First-principles data

Pd7Cu3 [C2/m], neutral interstitial H atom, palladium-rich, 30 atoms/cell; MACE-MPA-0 (machine-learned potential); E_f: -0.20 eV
MgTi2Ga2 [P4/mbm]; PBEsol; bulk modulus: 105 GPa